First-principles data

PBE gives CoSn2 (cobalt distannide) [#140] (remark: without LO-TO splitting) a maximum zone-center phonon frequency (no LO-TO splitting) of 225 cm-1.
r2SCAN gives Ge3Si [#187] (uniaxial strain ε = -1.5% along [0001]) (remark: without LO-TO splitting) a maximum zone-center phonon frequency (no LO-TO splitting) of 418 cm-1.